r2SCAN predicts that a neutral iron vacancy defect (6-fold site) in Y3Fe8Ni in R-3m (36-atom supercell, referenced to the pure elements) has a formation energy E_f of 1.64 eV.
r2SCAN gives the (100) surface of Pt2AgB in P21/m (11.2 Å film) a specific surface energy of 1.49 J m-2.
N12 gives the Mg2CdZn2Se5(100) surface in Imm2 (4.1 Å thick film) a theoretical bandgap energy of 2.67 eV.
r2SCAN+rVV10 gives a bismuth dopant on an arsenic site (next to 1 Al, 1 Ga and 2 In) in InGaAlAs3 in C2 (sublattice concentration 1/18) (remark: doubtful: it includes the strain energy of another functional's geometry) an energy of substitution of 1.35 eV.
r2SCAN predicts that MgCo2O3 in Immm (remark: not the ground state; doubtful) has an E_f of -1.68 eV/atom.
AM05 predicts that the (110) surface of SrMoF6 in I4/m (13.0 Å film) has an E_vac − EF of 4.31 eV.
r2SCAN predicts that a neutral Si vacancy in Cs2SiH6 in Fm-3m (36-atom cell) has an average outward breathing displacement of the defect's nearest neighbours of -0.156 Å and a largest displacement magnitude among host-lattice atoms of 2.309 Å.
HSE06 gives WNi3 in Pm-3n an E_f of 0.05 eV/atom.